PET-OMat-S (machine-learned potential) predicts that Y₄NiCu₃ (P4/mmm, #123) has an elastic stiffness c44 of 32.98 GPa, a ν_VRH of 0.313, a v_L (polycrystal) of 4.305 km s⁻¹, an aggregate shear-wave velocity V_S of 2.246 km s⁻¹ and a Debye temperature from elastic constants of 273.4 K.

MACE-MPA-0 (machine-learned potential) gives sodium cadmium phosphate (NaCdPO₄) (I-4, #82) an elastic stiffness c44 of 18.28 GPa, a ν_VRH of 0.346, a v_L (polycrystal) of 4.520 km s⁻¹, an aggregate shear-wave velocity V_S of 2.192 km s⁻¹ and a Debye temperature from elastic constants of 290.5 K.

PET-MAD-S 1.6+D3(BJ) (machine-learned potential) predicts that FrYS₂ (P6₃/mmc, #194) has an elastic stiffness c44 of 18.22 GPa, a ν_VRH of 0.260, a v_L (polycrystal) of 3.791 km s⁻¹, an aggregate shear-wave velocity V_S of 2.158 km s⁻¹ and a Debye temperature from elastic constants of 230.7 K.

DFT (PBEsol) predicts that ordered LiMg₀.₅Zn₀.₅ (Fm-3m, #225) has an elastic stiffness c44 of 35.63 GPa, a direction-averaged ω_p of 7.295 eV, a direction-averaged resistivity scaling figure of merit (ρ_0λ) of 9.200 10⁻¹⁶ Ω m² and a ν_VRH of 0.267.

PET-MAD-S 1.6 (machine-learned potential) gives Cu₃TaS₃Te (R3m, #160) an elastic stiffness c44 of 31.82 GPa, a ν_VRH of 0.244, a v_L (polycrystal) of 3.605 km s⁻¹, an aggregate shear-wave velocity V_S of 2.096 km s⁻¹ and a Debye temperature from elastic constants of 247.0 K.

PET-OMat-S (machine-learned potential) predicts that Ga₃AlP₂Bi₂ (R3m, #160) has an elastic stiffness c44 of 23.49 GPa, a ν_VRH of 0.292, a v_L (polycrystal) of 3.777 km s⁻¹, an aggregate shear-wave velocity V_S of 2.046 km s⁻¹ and a Debye temperature from elastic constants of 226.7 K.

DFT-LDA predicts that Mg₃NBi (Pm-3m, #221) has an elastic stiffness c44 of 73.28 GPa, a ν_VRH of 0.196, a v_L (polycrystal) of 5.351 km s⁻¹, an aggregate shear-wave velocity V_S of 3.292 km s⁻¹ and a Debye temperature from elastic constants of 422.8 K.

PET-OMat-S (machine-learned potential) predicts that TlGa₄AlP₆ (P3m1, #156) has an elastic stiffness c44 of 37.99 GPa, a ν_VRH of 0.249, a v_L (polycrystal) of 5.383 km s⁻¹, an aggregate shear-wave velocity V_S of 3.112 km s⁻¹ and a Debye temperature from elastic constants of 367.2 K.

hybrid DFT (HSE06) gives La₃As₂P (P-3m1, #164) an elastic stiffness c44 of 58.28 GPa, a ν_VRH of 0.235, a v_L (polycrystal) of 4.848 km s⁻¹, an aggregate shear-wave velocity V_S of 2.854 km s⁻¹ and a Debye temperature from elastic constants of 306.9 K.

SevenNet-l3i5 (machine-learned potential) predicts that HfRh₂Ni (P4/mmm, #123) has an elastic stiffness c44 of 66.78 GPa, a ν_VRH of 0.354, a v_L (polycrystal) of 4.672 km s⁻¹, an aggregate shear-wave velocity V_S of 2.219 km s⁻¹ and a Debye temperature from elastic constants of 302.6 K.

GFN1-xTB (tight binding) predicts that Ga₇P₃As₂Sb₂ (R3m, #160) has an elastic stiffness c44 of 21.88 GPa, a ν_VRH of 0.314, an empirical-model Hv of 3.909 GPa, a v_L (polycrystal) of 4.516 km s⁻¹, an aggregate shear-wave velocity V_S of 2.352 km s⁻¹ and a Debye temperature from elastic constants of 269.1 K.

DFT (PBEsol) gives CuPdZnGa (F-43m) an elastic stiffness c44 of 73.96 GPa, a direction-averaged ω_p of 8.651 eV, a direction-averaged resistivity scaling figure of merit (ρ_0λ) of 7.675 10⁻¹⁶ Ω m² and a ν_VRH of 0.415.